Computed values

With r2SCAN+rVV10, we obtain for a free-standing (100) slab of tetragonal (P42/nmc) ZrO₂ with 8 cation layers (indexed in a 3.6 × 3.6 × 5.2 Å basis, double-sided H₂O adsorption, 5 per side per 37 Å² cell) (remark: not checked against measurements; some molecules are loosely bound and turn easily; sensitive to the arrangement of H) a magnitude of the difference between its faces' vacuum levels of 0.01 eV.
With r2SCAN on r2SCAN+rVV10 geometries, we obtain for a freestanding (001)-oriented antipolar Pbca HfO₂ thin film with a thickness of 6 cation layers (indexed in a 10.0 × 5.2 × 5.0 Å basis, double-sided HF adsorption, 2 per side per 52 Å² cell) (remark: not checked against measurements; sensitive to the arrangement of H) a magnitude of the difference between its faces' vacuum levels of 0.00 eV.